{"formula": "TaPtCuZn (110) surface", "sg": "#216", "case": "17.4 Å film", "xc": "r²SCAN+D3(BJ)-ATM+SOC", "remark": "doubtful: it includes the strain energy of another functional's geometry", "surface energy [J/m^2]": 2.30}
{"formula": "MgZn₃Se₃Te (11-20) surface", "sg": "#156", "case": "6.2 Å film", "xc": "HSE06", "average distance from each atom to its closest neighbor [Å]": 2.454, "film thickness measured between the outermost atomic centers [Å]": 4.707, "shortest interatomic contact [Å]": 2.376}
{"formula": "Mo2W3Al", "sg": "Cm", "xc": "revTPSS", "calculated band gap Eg [eV]": 0.00}
{"formula": "La₂Pt₄Al₃Si", "sg": "#115", "case": "Au-for-Pt substitution (site 1 of 3), 1 in 16", "xc": "r2SCAN", "remark": "doubtful", "substitution energy [eV]": 1.01}